DFT results

[MoO(HPO<sub>4</sub>)(H<sub>2</sub>O)<sub>4</sub>](aq), distorted octahedral, singlet, ligand bound by 1 phosphoryl O, protonated at phosphoryl O; ligand, in any protonation state: phosphate
functional: B3LYP-D4/C-PCM with no outer waters
Mo–O(phosphoryl) bond length: 2.061 Å
molybdenum–oxo bond distance: 1.680 Å
shortest Mo–O<sub>w</sub> bond distance: 2.114 Å
Mo–H2O bond length (max): 2.384 Å